hexagonal RhCo [P-6m2] by PBEsol => lowest optical phonon at the zone centre (negative if imaginary) 160.8 cm⁻¹
trigonal ordered In0.75Ga0.25Se [P3m1], Ge-on-In substitution (site 2 of 3), dopant: Ge, 8.33% by LDA (remark: doubtful: the moment doesn't fit the electron count, so bands are partly filled on this k-mesh) => computed gap between filled and empty levels 0.000 eV
rhombohedral ordered Ti0.5Zr0.5N [R-3m], F-on-N substitution, 1 of 14 replaced by SevenNet-l3i5 (machine-learned potential) => substitution energy -0.37 eV
Sc4AlN5 [I4/mmm], (110) surface, 4.4 Å film by r2SCAN (remark: doubtful: it includes the strain energy of another functional's geometry) => surface energy 1.23 J/m2
Mg2SnSiN4 [I-4], Bi substituting for Mg (site 2 of 2), 1 in 8 by PBE => lattice constant a 4.849 Å, lattice constant c 8.829 Å, mean distance from the doped site to its 4 nearest neighbours 2.385 Å, change in volume per atom 4.014 %
WPBr, 2D form by PBEsol => computed band gap 0.35 eV
trigonal ordered Cd0.75Zn0.25Se [P3m1], As-on-Se substitution (site 1 of 4), dopant: As, 25% by PBE (remark: doubtful) => net spin moment of the cell 0.062 μB, largest spin moment on one atom 0.020 μB
AlB2N2P [Imm2] by r2SCAN => density of states within about 0.2 eV of the Fermi level 0.091 states/eV per atom